First-principles data

Crystal; Method; Interface energy [J/m²]
LaC2 on SiGe(110); r2SCAN; 0.20
VB2–GaN(0001) interface; r2SCAN; 2.26
LaZn4–AlGaN2(0001) interface; r2SCAN; 1.22
TaSi2–Si(110) interface, with Mo segregation; r2SCAN; 1.23
YRh2–c-BN(001) interface; r2SCAN; 3.48
Au3In–c-BN(001) interface; r2SCAN; 4.87
ErPt2–BeTe(110) interface; r2SCAN; 0.27
TiGa3–O-terminated diamond(110) interface; r2SCAN; -1.94
YRh5–diamond(001) interface; r2SCAN; 3.20
Ta2Si on H-terminated diamond(001); r2SCAN; 3.05
Sc3CoC4 on CdTe(001); r2SCAN; -0.20
Ni2Si–Si(001) interface, with Li segregation; r2SCAN; 0.85